Simulation summary

Formula & Symmetry & System & Theory & Remark & Result \\
\hline
V5Mo2 & - & (100)-oriented film, approximately 9 Å thick, {332} in cubic notation, with niobium replacing the outermost vanadium & HISS & - & density of states within about 0.2 eV of the Fermi level 0.602 states/eV per atom \\
HfZr2Ni4Bi4 & Fmm2 & neutral Bi vacancy (8-fold site), 33-atom cell & r2SCAN meta-GGA & - & mean outward shift of the defect site's first shell of neighbours -0.013 Å; largest shift of a host atom 0.171 Å \\
MnCo3 & I4/mmm & - & DFT (PBEsol) & doubtful; without LO-TO splitting & highest zone-center phonon frequency 263 cm-1 \\
CuInGe2O6 & R3 & - & r2SCAN meta-GGA & - & density of states within about 0.4 eV of the Fermi level 0.658 states/eV per atom \\